formula  symmetry  case  method  remark  work function [eV]
BiAu2Mg  P4/mmm  (110) surface, thickness t = 7.3 Å  r²SCAN  -  4.2
Pt2Hf  -  (101) thin film, ~13 Å thick ({301} of the parent tetragonal lattice), outermost Pt replaced by Cu  HSE06  -  4.1
In2AlTe4  I-42m  (101) surface, 17.0 Å film  LDA  -  5.0
Zn5Zr4Ca  P4/mmm  (101) surface, thickness t = 13.2 Å  GGA-PBEsol  -  3.8
GaCu2RhSc4  R-3m  (10-10) surface, thickness t = 5.3 Å  BLYP  -  2.6
Au3Zr2Mg  -  (101) thin film, ~12 Å thick ({301} of the parent tetragonal lattice)  vdW-DF-C09  -  3.7
W8V  I4/mmm  (100) surface, thickness t = 4.7 Å  HISS  -  3.9
HfMnSb2  P-3m1  (10-10) surface, thickness t = 13.7 Å  GGA-PBEsol  -  4.7
Rh2FeGe  I4/mmm  (100) surface, thickness t = 7.9 Å  HSE06  -  4.5
TiZnBi  -  (001) film, about 14 Å thick ({001} on the underlying tetragonal axes)  HSE06  -  4.1
Mo3Ta2  R-3m  (0001) surface, thickness t = 18.5 Å  HSE06  -  3.7
V4W5  C2/m  (010) surface, 8.6 Å film  GGA-PBEsol  -  4.8
Mo2TaTi  P4mm  (110) surface, thickness t = 8.9 Å  GGA-PBEsol  -  4.6
GaCoZr2  P21/m  (010) surface, thickness t = 7.5 Å  r²SCAN+rVV10  -  4.0
Zr6NO2  Pnnm  (001) surface, 19.4 Å film  vdW-DF2  -  3.5
Hg2CuTi-type CoMn2Ge  -  (110) surface, thickness t = 6.0 Å  r²SCAN  doubtful  4.5
Pt4Rh  R-3m  (0001) surface, thickness t = 11.2 Å  SOGGA  -  5.6
HfSb2  I4/mcm  (101) surface, thickness t = 9.0 Å  r²SCAN+SOC  -  4.9
Ti6C2O  P42/mnm  (001) surface, 13.7 Å film  rMS-RPBEl  -  3.0
V3Cr2Ru  P4/mmm  (101) surface, 11.0 Å film  HSEsol  -  3.9
IrRuBaAs2  -  (100) thin film, ~8 Å thick, outermost Ru replaced by Co  HSE06  doubtful  3.5
InZnF6  R-3  (11-20) surface, thickness t = 13.2 Å  mTASK  -  10.3
SrNi2In2  -  (001) film, about 10 Å thick (on the ordered crystal's own axes), with Sn for the outermost In  mBEEF  -  4.6
Al3CuSc2YGe2  Amm2  (010) surface, thickness t = 5.9 Å  GGA-PBEsol  -  3.6